Computed values

According to transition-state theory on HSE06-D3(BJ)//r2SCAN+rVV10 with a ωB97M-V cluster correction, the reaction O-Sc(C5H5)2* + H2O → O-Sc(C5H5)(OH)* + CpH (co-reactant's ligand exchange; following O-H* + ScCp3 → O-Sc(C5H5)2* + CpH; the grafted Sc is bonded to one O and one OH of the surface) on α-cristobalite SiO2(101) with a single-silanol density of 4.9 nm⁻² (simulation cell of area 1.63 nm²) (remark: r2SCAN+rVV10 missed its lab check on barriers; the products lie above the transition state) has a log10 of the rate of crossing the barrier in s⁻¹ (from the gas at 1 Torr, per free site, 300 °C) of 1.0, a log10 of the rate of crossing the barrier in s⁻¹ (from the gas at 1 Torr, per free site, 400 °C) of 1.2, a log10 of the rate constant of crossing the barrier in s⁻¹ (from the adsorbed state, 100 °C) of -3.4, a log10 of the rate constant of crossing the barrier in s⁻¹ (from the adsorbed state, 200 °C) of -0.2, a log10 of the rate constant of crossing the barrier in s⁻¹ (from the adsorbed state, 300 °C) of 1.9 and a log10 of the rate constant of crossing the barrier in s⁻¹ (from the adsorbed state, 400 °C) of 3.3.